oxygen on a monolayer of Pt on Pd on Pt(111) at +4% strain was studied in RPA (GPAW, free layers: 2, k points: 12, layers: 4), where its adsorption energy of oxygen on increasing the coverage from 1/2 to 1 ML equals -0.09 eV.